Calculated properties

| Compound | Symmetry | Case | Functional | Remark | Result |
|---|---|---|---|---|---|
| ThZr2O6 | C2/m | using the ThTi2O6 cell parameters | PBEsol | - | frequency of the lowest Γ-point optical mode (negative values denote imaginary frequencies) -112.9 cm^-1; average ε∞ 4.712; polarization-averaged long-wavelength refractive index 2.171 |
| BaSnHf2O6 | P4/mmm | - | PBEsol | - | volume 14 Å^3/atom |
| MnCuTe2 | P4/mmm | - | r2SCAN | doubtful: it includes the strain energy of another functional's geometry | enthalpy of formation -0.2 eV per atom |
| WReO6 | Pmma | - | r²SCAN+rVV10 | doubtful: it includes the strain energy of another functional's geometry | enthalpy of formation -1.9 eV per atom |
| SnSiO4 | F-43m | - | PBEsol | doubtful | reciprocal of the direction-averaged inverse hole effective mass 2.493 m_0 |
| ScFeO3 | R3c | - | PBEsol | doubtful | spin polarisation near the Fermi level -98.02 % |
| GeTi2O6 | C2 | - | PBE | doubtful | reciprocal of the direction-averaged inverse hole effective mass 2.795 m_0 |
| monoclinic LiBO2 | - | - | GLLB-SC | - | electron effective mass 0.66 m_0 |
| Na6AsPO8 | P23 | at a pressure of 5 GPa | mBJ | - | electron effective mass 0.74 m_0 |
| MgTiO3 | P4mm | - | r2SCAN | doubtful | electron effective mass 1.05 m_0 |
| W4Ag3 | Fmm2 | - | r2SCAN | - | volume 16 Å^3/atom |
| MoAl2 | I4/mmm | - | r²SCAN+rVV10 | doubtful: the cell is unstable against strain in DFT | elastic stiffness coefficient c11 112.4 GPa; elastic stiffness coefficient c12 228.8 GPa; elastic stiffness coefficient c13 116.0 GPa; elastic stiffness coefficient c33 233.2 GPa; elastic stiffness coefficient c44 86.66 GPa |